Cs2NaIrCl6 (Fm-3m), -0.8% uniaxial strain along [110] / DFT (r2SCAN) / E<sub>strained</sub> − E<sub>unstrained</sub>: 0.193 meV/atom / uniaxial stress (tension positive): -0.285 GPa
Ge<sub>3</sub>Si<sub>2</sub>C<sub>3</sub> (Fmm2) / TASK / calculated smallest valence-to-conduction band gap at the same k-point: 0.919 eV
HfSi2GeO8 (Cmm2) / DFT (r2SCAN) / effective mass of electrons: 0.48 m_0
AgTeO<sub>3</sub> (P2<sub>1</sub>/m) / DFT (LDA) / calculated smallest valence-to-conduction band gap at the same k-point: 1.367 eV
Ir4As4TeSe3 (R3) / DFT (r2SCAN) / calculated smallest valence-to-conduction band gap at the same k-point: 1.766 eV
LiAg<sub>3</sub> (Pm-3m) / rVV10 (remark: doubtful) / average DOS within approximately ±0.2 eV of the Fermi level: 0.341 states/eV per atom / Fermi-surface average of v<sub>F</sub>: 9.583 10⁵ m/s
MgCd<sub>3</sub>S<sub>2</sub>Te<sub>2</sub> (Amm2) / hybrid DFT (HSE06) / D<sub>calc</sub>: 4.787 g/cm3 / average nearest-neighbor distance: 2.607 angstrom / unit cell dimension a: 4.389 angstrom / lattice parameter b: 8.749 angstrom / lattice parameter c: 12.30 angstrom / average distance between S and its 4 nearest neighbours: 2.572 angstrom
CuHgAl4 (P4/mmm) / hybrid DFT (HSE06) / average DOS within approximately ±0.4 eV of the Fermi level: 0.260 states/eV per atom / maximum zone-centre vibrational frequency of the computational cell: 334.4 cm⁻¹